{"formula": "Si-N cleavage reaction in silicon nitride wet etching by aqueous OH⁻ (model cluster Si(OH)2F-NHSiH3)", "case": "3 further explicit waters, etchant at 1 mol/L, associative path", "xc": "ωB97M-V/C-PCM//B3LYP-D4", "remark": "this method missed its lab check; the change with temperature is unreliable; ωB97M-V's Si-N barriers are far below those from measured etch rates", "lg(k/s⁻¹) per bond from Eyring theory at 80 °C and c(etchant) = 1 mol/L": 6.4}
{"formula": "hafnium–oxygen bond rupture by the combined action of HF and H3O⁺ in water for the Hf(OH)3–OSi(OH)3 cluster representing hafnium silicate", "case": "3 further explicit waters, etchant at 1 mol/L, its parts already together, a path on which the metal first binds the new group", "xc": "ωB97M-V/C-PCM//B3LYP-D4", "remark": "this method missed its lab check; the change with temperature is unreliable; the metal has fewer neighbors than in many solids, so may react far more easily than its film; the metal may hold too few waters; ωB97M-V's barriers on metals are below measured ones; forms with a further bridge, which can be much lower, were left out", "log₁₀(k_TST/s⁻¹) per bond (80 °C, [preassociated etchant] = 1 M)": 1.2}
{"formula": "aqueous cleavage of the Si-O bond of Si(CH3)-O at a corner of the cage Si4O6, whose other corners bear H (a cluster model of a low-k organosilicate) by HF with H3O⁺", "case": "3 further explicit waters, etchant at 1 mol/L, its parts already together, associative path", "xc": "ωB97M-V/C-PCM//B3LYP-D4", "remark": "this method missed its lab check; the change with temperature is unreliable", "log₁₀(k_TST/s⁻¹) per bond (80 °C, [preassociated etchant] = 1 M)": -2.5}
{"formula": "the aqueous cleavage of the Si-H bond of Si(SiH3)3-H (a cluster model of silicon) by water (helped by H3PO4)", "case": "3 further explicit waters, etchant at 1 mol/L, direct path with no adduct", "xc": "PBE0-D3(BJ)/SMD//B3LYP-D4", "remark": "this method missed its lab check; the change with temperature is unreliable", "lg(k/s⁻¹) per bond from Eyring theory at 80 °C and c(etchant) = 1 mol/L": -9.6, "lg(k/s⁻¹) per bond from Eyring theory at 160 °C and c(etchant) = 1 mol/L": -7.4}
{"formula": "reaction in which H2O2 oxidizes the Si-Si bond of the silicon model cluster Si(SiH3)(OH)F-SiH3 in water", "case": "3 further explicit waters, etchant at 1 mol/L, multistep oxidation", "xc": "ωB97M-V/C-PCM//B3LYP-D4", "remark": "this method missed its lab check; the change with temperature is unreliable", "lg(k/s⁻¹) per bond from Eyring theory at 80 °C and c(etchant) = 1 mol/L": -2.3}
{"formula": "F⁻-induced Si–O bond scission in Si(CH3)(OH)2–OH (low-k SiCOH cluster model) in aqueous solution", "case": "3 further explicit waters, etchant at 1 mol/L, associative path", "xc": "ωB97M-V/C-PCM//B3LYP-D4", "remark": "this method missed its lab check; the change with temperature is unreliable", "lg(k/s⁻¹) per bond from Eyring theory at 80 °C and c(etchant) = 1 mol/L": 0.0}
{"formula": "reaction of the silicon oxynitride model cluster Si(NH2)3-OSiH3 with aqueous HF2⁻ to break the Si–O bond", "case": "3 further explicit waters, etchant at 1 mol/L, associative path", "xc": "r²SCAN-D4/SMD//B3LYP-D4", "remark": "this method missed its lab check; the change with temperature is unreliable; probably overstates the barrier, as another protonated group would leave first", "lg(k/s⁻¹) per bond from Eyring theory at 80 °C and c(etchant) = 1 mol/L": 0.6}
{"formula": "Si–C bond scission in Si(OH)2F-CH3, a molecular model of low-k organosilicate glass, via acidic hydrolysis with H3O⁺ in water", "case": "3 further explicit waters, etchant at 1 mol/L, associative path", "xc": "r²SCAN-D4/SMD//B3LYP-D4", "remark": "this method missed its lab check; the change with temperature is unreliable; probably too high, as the hydronium must stay beside the bond", "lg(k/s⁻¹) per bond from Eyring theory at 80 °C and c(etchant) = 1 mol/L": -14.8, "lg(k/s⁻¹) per bond from Eyring theory at 160 °C and c(etchant) = 1 mol/L": -11.6}
{"formula": "aqueous Si–H hydrolysis on silicon with H3PO4 as promoter (cluster model: SiH(SiH3)2-H)", "case": "3 further explicit waters, etchant at 1 mol/L, direct path with no adduct", "xc": "DLPNO-CCSD(T)/CBS//B3LYP-D4 plus ωB97M-V/SMD solvation", "remark": "this method missed its lab check; the change with temperature is unreliable", "lg(k/s⁻¹) per bond from Eyring theory at 80 °C and c(etchant) = 1 mol/L": -11.1, "lg(k/s⁻¹) per bond from Eyring theory at 160 °C and c(etchant) = 1 mol/L": -8.4}
{"formula": "the aqueous cleavage of the Al-O bond of Al(OH)2(H2O)-OAl(OH)2(H2O) (a cluster model of Al2O3) by HCl", "case": "3 further explicit waters, etchant at 1 mol/L, its parts already together, a path on which the metal first binds the new group", "xc": "LC-ωPBE-D3(BJ)/SMD//B3LYP-D4", "remark": "this method missed its lab check; the change with temperature is unreliable; the metal has fewer neighbors than in many solids, so may react far more easily than its film; the metal may hold too few waters; ωB97M-V's barriers on metals are below measured ones; forms with a further bridge, which can be much lower, were left out", "log₁₀(k_TST/s⁻¹) per bond (80 °C, [preassociated etchant] = 1 M)": 4.2}
{"formula": "aqueous-phase reaction of OH⁻ with Si(OH)3-SiH3 (Si cluster model) that breaks the Si-Si bond", "case": "no further explicit waters, etchant at 1 mol/L, associative path", "xc": "ωB97M-V/C-PCM//B3LYP-D4", "remark": "this method missed its lab check; the change with temperature is unreliable; with so few waters the separated reactants lie too high, so the etchant seems too reactive", "lg(k/s⁻¹) per bond from Eyring theory at 80 °C and c(etchant) = 1 mol/L": 5.3}
{"formula": "aqueous cleavage of the Si-O bond of SiF-O at a corner of the cage Si4O6, whose other corners bear H (a cluster model of SiO2) by HF", "case": "3 further explicit waters, etchant at 1 mol/L, associative path", "xc": "r²SCAN-D4/SMD//B3LYP-D4", "remark": "this method missed its lab check; the change with temperature is unreliable", "lg(k/s⁻¹) per bond from Eyring theory at 80 °C and c(etchant) = 1 mol/L": 6.3}